First-principles data

We ran r2SCAN+U on La₅Ni₃Fe₃O₁₈ (Cm, No. 8) and found that its E_f is -2.36 eV/atom.
We ran r2SCAN on Ca₃Ru (C2/m, No. 12) and found that its E_f is 0.01 eV/atom.